* BaCoBr4 [#141]: r2SCAN+U+rVV10 shifted to the HSE06 gap refractive index at long wavelengths 1.75, electronic permittivity 3.07, refractive index at 589 nm 1.79, birefringence at long wavelengths 0.043, birefringence at 589 nm 0.047, Abbe number 29
* SrH4P2O6 [#2]: r2SCAN+rVV10 mean Bader basin volume (Sr) 16.6 Å³, mean Bader basin volume (H) 5.7 Å³, mean Bader basin volume (P) 3.7 Å³, mean Bader basin volume (O) 16.6 Å³
* potassium hexafluoroiridate(IV) (K2IrF6) [#164]: r2SCAN mean field temperature 5.7 K, Curie Weiss temperature -5.9 K
* Ba4AgZn [P4/mmm]: r2SCAN+rVV10 net magnetic moment 0.11 μB/atom
* Ca4CoNi2C5 [#12]: r2SCAN nearest neighbours (C–C) 1.29 Å, nearest neighbours (Ni–C) 1.79 Å, nearest neighbours (Co–C) 1.88 Å, nearest neighbours (Ca–C) 2.55 Å
* Y4SbSe2 [#63]: r2SCAN+rVV10 permittivity at 633 nm (ε1) -0.44, permittivity at 633 nm (ε2) 11
* AuSc3N2 [#194]: r2SCAN plasma frequency 3.23 eV, rms Fermi velocity 3.72 ×10⁵ m/s, resistivity times mean free path 19.7 ×10⁻¹⁶ Ω m², lowest plasma frequency 2.31 eV, highest plasma frequency 3.60 eV, resistivity times mean free path along best axis 17.1 ×10⁻¹⁶ Ω m²
* MgRhCuGa [#216]: r2SCAN states at the Fermi level per eV per atom of its element (Rh 4d) 0.69, states at the Fermi level per eV per atom of its element (Cu 3d) 0.12, states at the Fermi level per eV per atom of its element (Ga 4s) 0.068, states at the Fermi level per eV per atom of its element (Ga 4p) 0.50
* AuInAs2 [P2/m]: r2SCAN resistivity times mean free path along worst axis 27.9 ×10⁻¹⁶ Ω m²
* PdRh2Se4 [#12]: r2SCAN mean Bader basin volume (Pd) 16.4 Å³, mean Bader basin volume (Rh) 15.4 Å³, mean Bader basin volume (Se) 21.9 Å³
* neodymium oxytungstate (Nd2WO6) [#19]: r2SCAN distance to the next valence band 0.00 eV
* Y2Pd9Pt [P4/mmm]: r2SCAN field gradient Vzz (Y) 0.00 ×10²¹ V/m²